Crystal & Case & Functional & Remark & q for E$_{VBM}$ ≤ E$_{F}$ ≤ E$_{CBM}$ in a-InGa$_{3}$Zn$_{2}$O$_{8}$ [e] \\
\hline
Cl-decorated O vacancy near the interface of amorphous Al$_{2}$O$_{3}$ on amorphous InGa$_{3}$Zn$_{2}$O$_{8}$ & 0.3 Å into the amorphous InGa3Zn2O8 from interface 1 & HSE06 & one site in one model; shallow levels aren't counted & 1 \\
O vacancy near the amorphous HfO$_{2}$/amorphous InGa$_{3}$Zn$_{2}$O$_{8}$ interface & 5.0 Å into the amorphous InGa3Zn2O8 from interface 1, at a site bonded to 2 Ga + 1 Zn & HISS & one site in one model; shallow levels aren't counted; includes a wider rearrangement of the stack; a lower structure may be missing & 2 \\